Calculated properties

Calculations on SrPd6Sb4 in P-6m2 with PBEsol+SOC yield an average DOS within approximately ±0.4 eV of the Fermi level of 0.455 states/eV per atom. With HSE06, we obtain for the (010) face of CeCoC2 in #9 (7.8 Å film) (remark: doubtful: it includes the strain energy of another functional's geometry) a γ_surf of 1.50 J/m2. With r2SCAN, we obtain for the (11-20) face of BaSrPBr in #160 (4.5 Å film) an E_vac − E_VBM of 3.28 eV. Calculations on the (10-10) face of Ti5In in #189 (4.4 Å film) with r2SCAN yield a work function Φ of 3.44 eV. Calculations on SrRuCoAs2 in #119 with PBEsol+DMFT yield a highest long-lived on-site d-electron moment in the paramagnetic (PM) phase of 0.084 μ_B and a largest instantaneous d-electron local moment of 1.466 μ_B. With TM, we obtain for La4SbN2 in P21/m an average DOS within approximately ±0.4 eV of the Fermi level of 0.623 states/eV per atom. Calculations on La4As2SbBi in #10 with r2SCAN+SOC (remark: doubtful: the average over energy may be far from the value at the Fermi level itself, and can even change the other way) yield an average DOS within approximately ±0.4 eV of the Fermi level of 0.157 states/eV per atom. With r2SCAN, we obtain for Bi at the Fe position (site 1 of 2) in α-iron(II) molybdate in #12 (1 in 4) a total spin magnetic moment of the cell of 11 μ_B and a maximum atom-resolved spin moment of 3.601 μ_B. With r2SCAN, we obtain for a neutral O vacancy (site 2 of 4) in ZrVSi2O7 in #5 (33-atom cell) a total spin magnetic moment of the cell of 9 μ_B and a maximum atom-resolved spin moment of 2.597 μ_B. Calculations on IrAsTe in P213 with MS2 yield an energy at which optical absorption first reaches 10 per micrometre of 1.845 eV, a R at 589 nm of 49.89 %, an index of refraction at 589 nm of 5.611, an extinction coefficient κ (λ = 589 nm) of 1.041, an index of refraction at 193 nm of 1.433 and an extinction coefficient κ (λ = 193 nm) of 2.691. With HSEsol+SOC, we obtain for the (10-10) face of ScZrIn in #194 (8.6 Å film) a computed energy band gap of 0.00 eV. With rVV10, we obtain for Ta at the Os position in Li2OsCl6 in #148 (1 in 4) an average DOS within approximately ±0.4 eV of the Fermi level of 0.374 states/eV per atom, a DOS spin polarization near EF of -81.50 %, a total spin magnetic moment of the cell of 5 μ_B and a maximum atom-resolved spin moment of 1.102 μ_B. With r2SCAN, we obtain for Mn at the Mg position in beta-NaFeO2-type magnesium silicon nitride (1 in 8) a total spin magnetic moment of the cell of 5 μ_B and a maximum atom-resolved spin moment of 4.137 μ_B. Calculations on Te substituting for S in Pd3Sn2S2 in I213 (1 in 8) with BEEF-vdW yield an average DOS within approximately ±0.4 eV of the Fermi level of 0.361 states/eV per atom. Calculations on the (10-10) surface of Mg3RhCu2In3 in P-62m (13.1 Å film) with PBEsol (remark: doubtful) yield an average DOS within approximately ±0.2 eV of the Fermi level of 0.384 states/eV per atom. Calculations on α-Li2IrO3 in C2/m with r2SCAN+rVV10 yield an enthalpy of formation of -1.59 eV per atom.